The etch step (*Si)2(*SiBr)SiBr + HF(g) → (*Si)2(*SiBr)SiF + HBr(g) (HF replacing Br) on Br/Si(100)-(2×1) with Br-Si-Si-Br dimers (1.18 nm² slab model) was studied in transition-state theory on r2SCAN+rVV10 (remark: this method missed its lab check on barriers), where its log10 reaction rate (s⁻¹ per free site, from gas, 1 Torr, 25 °C) equals -11.0, its log10 reaction rate (s⁻¹ per free site, from gas, 1 Torr, 250 °C) equals -5.0, its log10 reaction rate (s⁻¹ per free site, from gas, 1 Torr, 600 °C) equals -1.7, its decadic logarithm of the barrier-crossing rate constant in s⁻¹ from the adsorbed state at 25 °C equals -4.9 and its decadic logarithm of the barrier-crossing rate constant in s⁻¹ from the adsorbed state at 250 °C equals 2.6.